When AgMgGaTe3 (space group C2221) (pair: Ag Mg) is calculated with a learned potential, in random cells that it relaxed and DFT didn't, the MLFF-predicted energy of ordering for MLFF-relaxed structures not relaxed in DFT is 30 meV atom⁻¹.